Calculated properties

1. SnSi6C (P-42m), +2.4% biaxial strain in the (001) plane: MACE-MPA-0 (machine-learned potential) volume 19.0 Å³ per atom
2. InAl3AsSb3 (P3m1): r2SCAN volume 29.1 Å³ per atom